Simulation summary

| formula | space group | system | functional | V/N [A^3/atom] |
|---|---|---|---|---|
| LaPtGa2 | Cmmm | (010) biaxial strain, ε = -4.5% | DFT (r2SCAN) | 20.0 |
| CaNiO2 | P4/mmm | - | DFT (r2SCAN) | 11.4 |
| TiRuAl | Amm2 | - | PET-OMAD-S (machine-learned potential) | 15.0 |
| NbTaCu2Al4 | C2 | - | hybrid DFT (HSE06) | 15.2 |